Sc3O4Cl (Cmcm); HSE; computed energy band gap: 6.1 eV